We ran PBEsol on ordered Ge₀.₇₅Sn₀.₂₅ (space group P3m1, #156) and found that its near-Fermi-level density of states (DOS, window half-width ≈ 0.4 eV) is 0.119 states/eV per atom.
When Ga_Ge in ordered WGe₀.₅Si₁.₅ (space group Cm, #8) (16.7% Ga doping) is calculated with r2SCAN, the near-Fermi-level density of states (DOS, window half-width ≈ 0.4 eV) is 0.172 states/eV per atom.
We ran LAK on PtPd₂NiSiGe₃ (space group Pm, #6) and found that its near-Fermi-level density of states (DOS, window half-width ≈ 0.4 eV) is 0.259 states/eV per atom.
We ran r2SCAN on a neutral N interstitial in Be5Sc (space group P6/mmm) (36-atom cell) and found that its near-Fermi-level density of states (DOS, window half-width ≈ 0.4 eV) is 0.223 states/eV per atom.
We ran vdW-DF-C09 on In_Mo (site 2 of 2) in ZrNbMo₂S₈ (space group P3m1, #156) (1 in every 6 substituted) and found that its near-Fermi-level density of states (DOS, window half-width ≈ 0.4 eV) is 0.408 states/eV per atom.
We ran WC on Li₂CuSn (space group F4̄3m, #216) and found that its near-Fermi-level density of states (DOS, window half-width ≈ 0.4 eV) is 0.259 states/eV per atom.
When TaMoS₂Te₂ (space group Cm, #8) is calculated with LDA (remark: doubtful), the near-Fermi-level density of states (DOS, window half-width ≈ 0.4 eV) is 0.537 states/eV per atom.
When a neutral Si vacancy (4-fold site) in Si2CGe (space group Pmn21) (32-atom cell) is calculated with optB88-vdW, the near-Fermi-level density of states (DOS, window half-width ≈ 0.4 eV) is 0.094 states/eV per atom.
We ran PBEsol on Pb_In in indium bismuthide (InBi) (space group F4̄3m, #216) (1 in every 16 substituted) and found that its near-Fermi-level density of states (DOS, window half-width ≈ 0.4 eV) is 0.174 states/eV per atom.
We ran PBE on Cd_Al (3-fold site) in nickel trialuminide (NiAl₃) (space group R3̄m, #166) (16.7% Cd doping) and found that its near-Fermi-level density of states (DOS, window half-width ≈ 0.4 eV) is 0.436 states/eV per atom.
When V_Ti[0] in TiPtSe₄ (space group P3̄m1, #164) (24-atom supercell) is calculated with PBE+D3(BJ), the near-Fermi-level density of states (DOS, window half-width ≈ 0.4 eV) is 0.387 states/eV per atom.
When Hf₂ZrSTe₃Se₂ (space group Cm, #8) is calculated with r²SCAN+rVV10, the near-Fermi-level density of states (DOS, window half-width ≈ 0.4 eV) is 0.161 states/eV per atom.